Calculated properties

crystal	symmetry	case	theory	result
LaFe2Sn2	I4/mmm	-	BEEF-vdW	D(E) averaged from about 0.4 eV below to about 0.4 eV above E_F 0.884 states/eV per atom; near-E_F spin polarization -41.08 %; highest spin magnetic moment among all atomic sites 2.651 μB
GeNi3Te2	-	two-dimensional (2D) nanosheet, bilayer, 0° twist, Te atop Ge	MS-B86bl	work function 4.15 eV